crystal, space group, case, theory, remark, result
cubic Mg₃HgTe₄ (100) surface, P4̄3m, -, the study of adsorption in HSE06 (starting from r2SCAN+rVV10's structures), -, E_ads of CO (HSE06) -0.21 eV
trigonal MgRhBi₂ (101̄1) surface, P3̄m1, -, r²SCAN, -, surface formation energy 0.73 J/m^2
LaPt5, P6/mmm, (21-30) surface, r²SCAN, -, surface formation energy 1.75 J/m^2
Mo3N2, Immm, (130) surface, r2SCAN+rVV10, -, work function φ 3.95 eV
rhombohedral V₃MoO₆, R3, -, r²SCAN, -, density 5.57 g/cc; energy relative to competing phases 35 meV/atom; cohesive energy Ec 6.10 eV atom⁻¹
orthorhombic LuAlO₃, Pnma, -, r²SCAN, -, bulk modulus 221 GPa
orthorhombic HfZrCuSi₄ (171) surface, Cmcm, -, r²SCAN, -, surface formation energy 1.78 J/m^2
monoclinic CaV₅O₇, P2₁, -, r2SCAN+U, -, "calculated smallest direct band-gap energy Eg,dir 0.41 eV"
orthorhombic Zr₃NiO, Cmcm, -, r²SCAN, -, density 7.21 g/cc; energy relative to competing phases -25 meV/atom; cohesive energy Ec 6.31 eV atom⁻¹; electronic density of states at the Fermi level N(EF) 0.63 per eV per atom
Td-WTe₂, -, -, r2SCAN+D4, -, particle elongation (Gibbs–Wulff construction) 1.1; flatness of the equilibrium crystal shape 3.87; area fraction of the dominant facet family in the Wulff shape 65 %; average surface energy γ_avg of the Wulff particle 0.33 J/m^2; formation energy of a 5 nm nanoparticle -0.022 eV atom⁻¹; Wulff crystal sphericity 0.68
monoclinic AgBiO₂, P2₁/m, -, HSE06, -, calculated energy band gap 2.32 eV
orthorhombic BiScO₄, Cmmm, -, r2SCAN+rVV10, -, mean atomic volume 12.8 Å³ per atom
monoclinic Hg₈Cd₃WTe₈S₄, Cm, -, r2SCAN+rVV10, -, shear modulus μ 11 GPa; Young's modulus 29 GPa
tetragonal KAg₆Se₄, I4/mmm, -, r²SCAN, -, ΔHf -0.31 eV atom⁻¹
rhombohedral Rb₄CdP₂, R3̄m, -, r2SCAN+rVV10, -, ΔHf -0.43 eV atom⁻¹
cubic La₃ZnN (310) surface, Pm3̄m, -, r²SCAN, -, work function φ 2.63 eV
ScV2O4, I41/amd, -, "a learned potential, on slabs that it relaxed and DFT didn't", -, "average surface energy of the equilibrium crystal shape from slabs relaxed with a machine-learned potential rather than DFT 1.28 J/m^2; Wulff area fraction of the main facet family from slabs relaxed with a machine-learning potential but not with DFT 61 %; flatness of the Wulff construction from slabs optimized with a machine-learned interatomic potential and not with DFT 1.03; Wulff shape elongation (MLIP-relaxed slabs, no DFT relaxation) 1; sphericity of the equilibrium crystal shape from slabs relaxed with a machine-learning potential rather than DFT 0.83"
tetragonal Nb₂In (105) surface, I4/mmm, -, r²SCAN, -, work function φ 4.08 eV
cubic HgZn₃S₄, P4̄3m, -, HSE06, -, "calculated smallest direct band-gap energy Eg,dir 2.44 eV; calculated energy gap including spin-orbit interaction 2.41 eV"
orthorhombic UMoC₂ (111) surface, Pnma, -, PBEsol, -, surface formation energy 2.71 J/m^2
rhombohedral HgCdTeSe, R3m, -, HSE06, -, "calculated smallest direct band-gap energy Eg,dir 0.40 eV"
Y7IrV8O32, I-4, -, r2SCANh, the magnetic order is undecided, magnetization M 0.08 μ_B/atom
orthorhombic Zr₂Cu₂Ga₃, Cmcm, -, r²SCAN, -, mean atomic volume 16.3 Å³ per atom
monoclinic Li₂C₂O₄, P2₁/c, -, G₀W₀@r2SCAN, -, "calculated min. direct gap (G0W0, incl. SOC) 7.36 eV; calculated energy difference between the lowest direct and fundamental quasiparticle gaps (G₀W₀ including spin–orbit coupling) 0.15 eV"
rhombohedral Cd₄ZnSe₅, R3m, -, r2SCAN+rVV10, -, "calculated smallest direct band-gap energy Eg,dir 1.03 eV"
monoclinic Zr₈C₂N₃ (111̄) surface, C2/m, -, r²SCAN, -, work function φ 3.32 eV
Sc9Ge3N5, P-62m, -, r²SCAN, -, ΔHf -1.52 eV atom⁻¹
hexagonal CdTe, P6₃mc, Zn interstitial (Znᵢ), "r2SCAN, against HSE06's band edges", -, donor level below the CBM 0.57 eV; distance of the deepest charge transition level from the closer band edge 0.57 eV
hexagonal Hf₅Al₃C (112̄0) surface, P6₃/mcm, -, r²SCAN, -, work function φ 4.51 eV
M'-type LuTaO₄, -, Mo atom occupying a Ta lattice site (Mo(Ta)), "r2SCAN, against HSE06's band edges", -, donor level below the CBM 2.58 eV; EA − EV 4.10 eV; distance of the deepest charge transition level from the closer band edge 2.58 eV
Y4InS2, Cmcm, -, r²SCAN, -, density 5.04 g/cc; energy relative to competing phases 5 meV/atom; cohesive energy Ec 5.07 eV atom⁻¹; electronic density of states at the Fermi level N(EF) 0.62 per eV per atom
monoclinic Sc₅Se₅S₂, C2/m, -, r2SCAN+rVV10, -, bulk modulus 83 GPa